Crystal; Space group; Case; Functional; Remark; Result
calcium manganese rhodium germanide (CaMnRhGe2); I-4m2; -; r2SCAN + SOC; -; "orbital moments (spins along [−0.85 0 1], Mn) 0.018 μB; orbital moments (spins along [−0.85 0 1], Ge) 0.003 μB; orbital moments (spins along b, Mn) 0.017 μB; orbital moments (spins along b, Ge) 0.002 μB"
NiAuAl4 intermetallic; P4/mmm; -; r²SCAN; -; "field gradient Vzz (Au) -16.6 ×10²¹ V/m²; field gradient's asymmetry (Au) 0.00; quadrupole coupling size (Au) 220 MHz; highest NQR line (Au) 110 MHz"
RbVO2(SO4); P212121; -; r²SCAN; -; electron Frohlich coupling 11.1
barium magnesium oxide (BaMgO2); P4/nmm; Ba interstitial (Ba_i), at the defect's most favorable μ limit; r2SCAN with HSE06 band edges; further charges may be stable; formation energy with Fermi level in mid gap 2.30 eV
sodium manganese bromide (NaMn3Br8); C2/m; -; r²SCAN; -; "Curie temperature 64 K; Curie Weiss temperature 73 K; spin wave stiffness 56 meV Å²; exchange stiffness 0.97 pJ/m"
KCr2ThO8; C2; -; HSE; -; sizes of the largest moments within atomic spheres (Cr) 0.77 μB
sodium chromium plutonium oxide (NaCrPuO6); P21/c; -; r²SCAN; -; "site moments (Cr) 0.06 μB; site moments (Pu) 2.38 μB"
amorphous Si0.4N0.4O0.2; -; Ni substituting for Si (Ni_Si), site-averaged; HSE; "this method missed its lab check in oxides; a learned potential made the glass"; "vertical level above valence band (charge -1 to 0) 0.49 eV; vertical level below conduction band (charge -1 to 0) 4.30 eV"
Tl2CrCl3F; Cmmm; -; r2SCAN+U+rVV10; -; sizes of spin moments (with spin-orbit coupling, Cr) 3.04 μB
tungsten molybdenum selenide (WMo3Se8); P-6m2; -; r2SCAN + SOC; The undoped crystal's own electrons and holes change the coefficient by 10 μV/K or more up to 10¹⁸ per cm³ at 900 K, and the second set's often at heavier doping and lower temperature too. Those values hang on the gap, and on giving electrons and holes the same relaxation time. r2SCAN usually makes a gap too narrow; undoped Seebeck coefficient (c, 600 K) -768 μV/K
Zn2SiO4; I-42m; -; r²SCAN; signs depend on the cell's orientation; Pockels coefficient (r63) -0.13 pm/V
Sc3IrAl3Ge2; P-62m; 193Ir Mössbauer spectrum; r²SCAN; -; "quadrupole splitting (Ir) -0.23 mm/s; field gradient Vzz (Ir) -1.50 ×10²¹ V/m²; field gradient's asymmetry (Ir) 0.00"
La4SiO8; Pnma; holes; r2SCAN + SOC; -; "highest power factor over relaxation time (300 K) 12 ×10¹⁰ W/(m K² s); highest power factor over relaxation time (600 K) 17 ×10¹⁰ W/(m K² s); highest power factor over relaxation time (900 K) 17 ×10¹⁰ W/(m K² s)"
hafnium zirconium oxide (HfZrO4); P-1; Hf on the Zr site (Hf_Zr), at the defect's most favorable μ limit; r2SCAN with HSE06 band edges; further charges may be stable; formation energy with Fermi level in mid gap 0.00 eV
Ca6Pd3Au intermetallic; P21/m; -; r²SCAN; -; "field gradient Vzz (Au) -12.2 ×10²¹ V/m²; field gradient's asymmetry (Au) 0.97; quadrupole coupling size (Au) 161 MHz; highest NQR line (Au) 92.6 MHz"
apatite-type Sr5V3O12F; -; H interstitial (H_i); r2SCAN with HSE06 band edges; further charges may be stable; "zero phonon line (hole capture at charge -1) 4.13 eV; relaxation energy (hole capture at charge -1) 2.83 eV; emission peak if radiative (hole capture at charge -1) 1.30 eV; emission width at 300 K (hole capture at charge -1) 0.93 eV"
Ce3PtIn11 intermetallic; P4/mmm; -; r²SCAN; -; "mean Bader charge (Ce) 1.20 e; mean Bader charge (Pt) -1.34 e; mean Bader charge (In) -0.21 e"
Cs2SrNpO6; Fm-3m; -; HSE; -; sizes of the largest moments within atomic spheres (O) 0.17 μB
barium rhenium nitride (Ba3ReN4); Pmn21; -; r²SCAN; -; "electrons per atom (filled shells, Ba 5p) 5.9; band centre from the valence band top (filled shells, Ba 5p) -13.97 eV; electrons per atom (filled shells, Re 5d) 4.2; band centre from the valence band top (filled shells, Re 5d) -5.78 eV; electrons per atom (filled shells, N 2p) 4.3; band centre from the valence band top (filled shells, N 2p) -3.91 eV"
silver zinc tungsten oxide (AgZn2WO6); P1; -; r2SCAN shifted to the HSE06 gap; -; "direct absorption at 589 nm 27 per μm; efficiency of an ideal solar cell 0.5 μm thick by direct absorption 8.5 %"
Zn2MnTe3; P3m1; -; r2SCAN + SOC; -; "orbital moments (spins along [0.50 1 −0.79], Mn) 0.030 μB; orbital moments (spins along a, Mn) 0.026 μB"
mercury cadmium oxide (HgCd2O3); Imm2; -; HSE06 + SOC; -; "undoped Seebeck coefficient (a, 300 K) -386 μV/K; undoped Seebeck coefficient (a, 600 K) -181 μV/K; undoped Seebeck coefficient (a, 900 K) -122 μV/K; undoped Seebeck coefficient (b, 300 K) -408 μV/K; undoped Seebeck coefficient (b, 600 K) -200 μV/K; undoped Seebeck coefficient (b, 900 K) -142 μV/K"
zinc zirconium niobium oxide (ZnZrNb2O8); P2; -; r²SCAN; -; "rms displacement along one axis at 298 K (Zn) 0.089 Å; rms displacement along one axis at 298 K (Zr) 0.072 Å; rms displacement along one axis at 298 K (Nb) 0.065 Å; rms displacement along one axis at 298 K (O) 0.081 Å"
Zr2NbGa2; P4/mbm; -; r²SCAN; The state that began with all its spins parallel has lost its moments, and lies 14 meV per spin above this order in r2SCAN, which is far less than parallel spins do in the model. So its spins don't follow the model, and none of these values can be relied on; "Neel temperature 161 K; mean field temperature 220 K"